## Cd2Zn2STe3 (Pmm2)
DFT (PBEsol) results
calculated Eg: 0.66 eV

## C2 N4 Nb1 Zr5 (P6̄m2)
hybrid DFT (HSE06) results
calculated Eg: 0.00 eV

## Rb₂SnCd₂Te₄ (rubidium tin cadmium telluride) (C2/m)
HSEsol results
calculated Eg: 1.45 eV

## C4 Si1 Ta1 Zr2 (P3m1), at 4.5 GPa
HSE12s results
calculated Eg: 0.00 eV

## ordered ZnS₀.₅Te₀.₅ (R3m), (101̄0) plane strained biaxially by +3%, remaining dimensions unchanged
hybrid DFT (HSE06) results
calculated Eg: 1.03 eV
experimental value: unstrained ZnS0.5Te0.5 (alloy): band gap 2.36 eV

## Mn-Ni-Zn compound MnNi₂Zn₄ (R3̄m)
GAM results
calculated Eg: 0.00 eV

## 33R-SiC (R3m), ε_biax = +3% in the (0001) plane
DD-RSH-CAM results
remark: doubtful: the result may have an error that comes from the set-up or the analysis
calculated Eg: 3.87 eV
experimental value: unstrained SiC (33R, R3m): band gap 3.0 eV

## Lu-Cu-In compound LuCu₄In (F4̄3m)
PBEsol+SOC results
calculated Eg: 0.00 eV